{"formula": "InP", "case": "O substituting for P neighboring O substituting for P, charge +2, C2v symmetry, atom: the other of the defect's two O, with 3 In as neighbours", "xc": "DFT-r2SCAN", "remark": "the structure may be metastable in r2SCAN", "single-atom spring constant k_max along the stiffest direction with all other atoms clamped [eV/Å²]": 8.92, "self-force constant along the middle principal axis with the rest of the lattice frozen [eV/Å²]": 8.26, "smallest eigenvalue of the on-site force-constant matrix with all other atoms held fixed [eV/Å²]": 2.82}